MnP-type FeAs (Pnma), (001) surface, ending in As over Fe by r²SCAN → magnetization integrated within the sphere around each topmost Fe atom 2.79 μB